DFT results

Within r²SCAN, a dilute Ir solute in FeB-type TiSi [Pnma] (remark: it replaces Si; with a chemical potential of -0.59 eV for the replaced atom) is found to have an E_sol relative to the pure solute element of 0.11 eV.